1. N2H4 adsorbed on Ru(10-15) precovered with 0.6 cymene per nm², 1.69 nm² cell, cymene: p-cymene: r2SCAN+rVV10//rev-vdW-DF2 (remark: the same calculation in rev-vdW-DF2 missed its lab check on clean surfaces; the search may have missed a lower arrangement of the layer) adsorption energy (negative if bound) -2.05 eV
2. W(CO)$_6$ on amorphous HfO$_2$ bearing 6.7 nm⁻² F, molecularly adsorbed at 0.84 per nm²: r2SCAN+rVV10 (remark: not checked against measurements; one small patch, and a learned potential made the glass; the surface is metastable, as it has a lower form) adsorption energy (negative if bound) -1.00 eV
3. H2O2 adsorbed on Rh(111) precovered with 3.0 PF3 per nm², 1.01 nm² cell: optB88-vdW//rev-vdW-DF2 (remark: the same calculation in rev-vdW-DF2 missed its lab check on clean surfaces) adsorption energy (negative if bound) -0.73 eV
4. MoBr$_4$ on H-precovered Mo(110) (10.7 H/nm²), 1.12 nm² surface supercell: RPBE//rev-vdW-DF2 (remark: the same calculation in rev-vdW-DF2 missed its lab check on clean surfaces; it may split as it lands) adsorption energy (negative if bound) -2.73 eV